Within r2SCAN, orthorhombic Mg6Zn2Ga (Immm) is found to have an electrons per atom (filled shells, Zn 3d) of 10, a band centre from the Fermi level (filled shells, Zn 3d) of -7.82 eV, an electrons per atom (filled shells, Ga 4s) of 1.7, a band centre from the Fermi level (filled shells, Ga 4s) of -6.34 eV, an electrons per atom (filled shells, Ga 4p) of 3.7 and a band centre from the Fermi level (filled shells, Ga 4p) of -2.66 eV.
trigonal PmRhTeO6 (P-31c) was studied in r2SCAN, where its electrons per atom (filled shells, Te 5p) equals 1.2, its band centre from the valence band top (filled shells, Te 5p) equals -6.66 eV, its electrons per atom (filled shells, O 2p) equals 4.9 and its band centre from the valence band top (filled shells, O 2p) equals -3.84 eV.
Within r2SCAN, tetragonal HfNi2ZnAl4 (I4/mmm) is found to have an electrons per atom (filled shells, Hf 5d) of 3.7, a band centre from the Fermi level (filled shells, Hf 5d) of -2.09 eV, an electrons per atom (filled shells, Ni 3d) of 9.0, a band centre from the Fermi level (filled shells, Ni 3d) of -2.41 eV, an electrons per atom (filled shells, Zn 3d) of 9.9 and a band centre from the Fermi level (filled shells, Zn 3d) of -7.38 eV.
Within r2SCAN, monoclinic Y2Rh2Sn (C2/c) is found to have an electrons per atom (filled shells, Sn 5p) of 2.9 and a band centre from the Fermi level (filled shells, Sn 5p) of -3.15 eV.
SrPd2AsP (I4/mmm) was studied in r2SCAN, where its electrons per atom (filled shells, P 3p) equals 3.8 and its band centre from the Fermi level (filled shells, P 3p) equals -3.84 eV.
Within r2SCAN+rVV10, monoclinic CsRbSb2Se4 (C2) is found to have an electrons per atom (filled shells, Sb 5p) of 2.6, an electrons per atom (filled shells, Se 4p) of 4.7 and a band centre from the valence band top (filled shells, Se 4p) of -1.72 eV.
babingtonite (Ca2Fe2Si5O14(OH)) was studied in r2SCAN+U, where its electrons per atom (filled shells, O 2p) equals 5.2 and its band centre from the valence band top (filled shells, O 2p) equals -4.83 eV.
Within r2SCAN, hexagonal La5FePb3 (P63/mcm) is found to have an electrons per atom (filled shells, Pb 6s) of 1.5, a band centre from the Fermi level (filled shells, Pb 6s) of -8.24 eV, an electrons per atom (filled shells, Pb 6p) of 2.9 and a band centre from the Fermi level (filled shells, Pb 6p) of -1.43 eV.
Ho2Ru2O7 pyrochlore was studied in r2SCAN, where its electrons per atom (filled shells, Ho 5d) equals 1.1, its band centre from the valence band top (filled shells, Ho 5d) equals -4.75 eV, its electrons per atom (filled shells, Ru 4d) equals 5.8, its band centre from the valence band top (filled shells, Ru 4d) equals -3.62 eV, its electrons per atom (filled shells, O 2p) equals 4.9 and its band centre from the valence band top (filled shells, O 2p) equals -4.32 eV.
Within r2SCAN+rVV10, monoclinic K2Pb3Cl8 (C2/m) is found to have an electrons per atom (filled shells, K 3p) of 6.0, a band centre from the valence band top (filled shells, K 3p) of -11.74 eV, an electrons per atom (filled shells, Pb 6s) of 2.0, a band centre from the valence band top (filled shells, Pb 6s) of -5.71 eV, an electrons per atom (filled shells, Pb 6p) of 1.2 and an electrons per atom (filled shells, Cl 3p) of 5.6.
triclinic AcHgH2F8 (P-1) was studied in r2SCAN, where its electrons per atom (filled shells, Hg 5d) equals 9.5, its band centre from the valence band top (filled shells, Hg 5d) equals -4.94 eV, its electrons per atom (filled shells, Ac 6d) equals 0.8, its band centre from the valence band top (filled shells, Ac 6d) equals -2.66 eV, its electrons per atom (filled shells, Ac 5f) equals 0.4 and its band centre from the valence band top (filled shells, Ac 5f) equals -2.13 eV.
Within r2SCAN, tetragonal LaIr4Zn8 (I4/mmm) is found to have an electrons per atom (filled shells, Zn 3d) of 10 and a band centre from the Fermi level (filled shells, Zn 3d) of -7.48 eV.
Within r2SCAN, tetragonal Pb2ZrTiO6 (P4mm) is found to have an electrons per atom (filled shells, Pb 6s) of 1.8, a band centre from the valence band top (filled shells, Pb 6s) of -5.64 eV, an electrons per atom (filled shells, Pb 6p) of 0.9, a band centre from the valence band top (filled shells, Pb 6p) of -3.24 eV, an electrons per atom (filled shells, Zr 4d) of 1.8 and a band centre from the valence band top (filled shells, Zr 4d) of -3.53 eV.
orthorhombic Sc5Sb2Te2 (Cmce) was studied in r2SCAN, where its electrons per atom (filled shells, Te 5s) equals 1.7, its band centre from the Fermi level (filled shells, Te 5s) equals -12.73 eV, its electrons per atom (filled shells, Te 5p) equals 4.6 and its band centre from the Fermi level (filled shells, Te 5p) equals -4.42 eV.
trigonal Mg2Ti4O9 (P-3c1) was studied in r2SCAN+U, where its electrons per atom (filled shells, Ti 3d) equals 2.0, its band centre from the valence band top (filled shells, Ti 3d) equals -5.24 eV, its electrons per atom (filled shells, O 2p) equals 5.1 and its band centre from the valence band top (filled shells, O 2p) equals -5.46 eV.
Within r2SCAN+rVV10, orthorhombic Ba2GeS4 (Pnma) is found to have an electrons per atom (filled shells, Ba 5p) of 6.0, a band centre from the valence band top (filled shells, Ba 5p) of -12.11 eV, an electrons per atom (filled shells, Ge 4s) of 1.1, a band centre from the valence band top (filled shells, Ge 4s) of -10.11 eV, an electrons per atom (filled shells, Ge 4p) of 2.3 and an electrons per atom (filled shells, S 3p) of 5.0.
Within r2SCAN+U, Ca3Mn2Ge3O12 (I41/a) is found to have an electrons per atom (filled shells, Mn 3d) of 4.9, a band centre from the valence band top (filled shells, Mn 3d) of -3.76 eV, an electrons per atom (filled shells, Ge 4s) of 0.5, a band centre from the valence band top (filled shells, Ge 4s) of -8.01 eV, an electrons per atom (filled shells, Ge 4p) of 1.0 and a band centre from the valence band top (filled shells, Ge 4p) of -5.00 eV.
Within r2SCAN+U, monoclinic Sr2PuRuO6 (P21/c) is found to have an electrons per atom (filled shells, Pu 6d) of 1.6, a band centre from the valence band top (filled shells, Pu 6d) of -4.55 eV, an electrons per atom (filled shells, Pu 5f) of 4.9, a band centre from the valence band top (filled shells, Pu 5f) of -2.06 eV, an electrons per atom (filled shells, Ru 4d) of 5.9 and a band centre from the valence band top (filled shells, Ru 4d) of -3.76 eV.
Within r2SCAN+rVV10, orthorhombic Y5Ru2Te2 (Cmcm) is found to have an electrons per atom (filled shells, Te 5p) of 4.6 and a band centre from the Fermi level (filled shells, Te 5p) of -3.88 eV.
orthorhombic Rb5Te2Br2 (Cmce) was studied in r2SCAN+rVV10, where its electrons per atom (filled shells, Br 4p) equals 5.8 and its band centre from the valence band top (filled shells, Br 4p) equals -3.46 eV.
tetragonal SrRhAl4Si2 (P4/mmm) was studied in r2SCAN, where its electrons per atom (filled shells, Rh 4d) equals 8.6, its band centre from the Fermi level (filled shells, Rh 4d) equals -3.38 eV, its electrons per atom (filled shells, Al 3p) equals 2.1, its band centre from the Fermi level (filled shells, Al 3p) equals -4.04 eV, its electrons per atom (filled shells, Si 3p) equals 3.3 and its band centre from the Fermi level (filled shells, Si 3p) equals -3.58 eV.
VW2Mo5 (I4/mmm) was studied in r2SCAN, where its electrons per atom (filled shells, V 3d) equals 3.8, its band centre from the Fermi level (filled shells, V 3d) equals -1.92 eV, its electrons per atom (filled shells, W 5d) equals 4.8, its band centre from the Fermi level (filled shells, W 5d) equals -2.98 eV, its electrons per atom (filled shells, Mo 4d) equals 5.2 and its band centre from the Fermi level (filled shells, Mo 4d) equals -2.83 eV.
Within r2SCAN+U, trigonal TlUV2O8 (P-3m1) is found to have an electrons per atom (filled shells, Tl 6s) of 1.9, a band centre from the valence band top (filled shells, Tl 6s) of -2.83 eV, an electrons per atom (filled shells, Tl 6p) of 0.3, a band centre from the valence band top (filled shells, Tl 6p) of -3.32 eV, an electrons per atom (filled shells, U 6d) of 1.5 and a band centre from the valence band top (filled shells, U 6d) of -4.05 eV.
Within r2SCAN, rhombohedral PdPt3Ga4 (R3) is found to have an electrons per atom (filled shells, Pd 4d) of 9.3, a band centre from the Fermi level (filled shells, Pd 4d) of -3.49 eV, an electrons per atom (filled shells, Pt 5d) of 9.0, a band centre from the Fermi level (filled shells, Pt 5d) of -3.76 eV, an electrons per atom (filled shells, Ga 4s) of 1.1 and a band centre from the Fermi level (filled shells, Ga 4s) of -7.30 eV.